HSE06 gives Mo3Sb2O12 [#14] a theoretical band gap of 3.85 eV.
r²SCAN gives DyTh3Pd12 [#164] (remark: 4f levels left out) a theoretical band gap of 0.00 eV.
r²SCAN gives Ag2ZnSiSe4 [#7] a theoretical band gap of 1.50 eV.
HSE06 predicts that Sn2Te3 [#62] (remark: without spin-orbit coupling) has a theoretical band gap of 0.06 eV.